Simulation summary

K1 Mn1 Te2 in I-4m2, no. 119, (100) facet, t$_{film}$ = 6.4 Å / vdW-DF-C09 (remark: doubtful) / E$_{vac}$ − E$_{F}$: 3.70 eV
Ga1 In2 Sr4 in R-3m, no. 166, (10-11) facet, t$_{film}$ = 4.8 Å / HSEsol / E$_{vac}$ − E$_{F}$: 2.43 eV
Ag1 Al1 Hf1 Pd1 in F-43m, no. 216, (110) facet, t$_{film}$ = 11.4 Å / HSE06 hybrid DFT / E$_{vac}$ − E$_{F}$: 4.11 eV
Hf2In5, (100) film, about 10 Å thick, with Zn for the outermost In / DFT (PBEsol) / E$_{vac}$ − E$_{F}$: 3.98 eV
C1 Sb1 Ti2 in P6$_{3}$/mmc, no. 194, (11-20) facet, t$_{film}$ = 8.0 Å / DFT (PBEsol) / E$_{vac}$ − E$_{F}$: 4.14 eV
Al1 Au5 in P-62m, no. 189, (10-10) facet, t$_{film}$ = 4.3 Å / HSE06 hybrid DFT (remark: doubtful: the k-mesh, or the interpolation on it, may be too coarse) / E$_{vac}$ − E$_{F}$: 4.87 eV
Mo2 S6 W1, Sc dopant on a W site ($\mathrm{Sc_{W}}$) in a sheet, 1 out of 4 / WC / E$_{vac}$ − E$_{F}$: 5.82 eV
I1 Pt1 Sr2 in P2$_{1}$/m, no. 11, (100) facet, t$_{film}$ = 12.3 Å / HSE06 hybrid DFT / E$_{vac}$ − E$_{F}$: 2.19 eV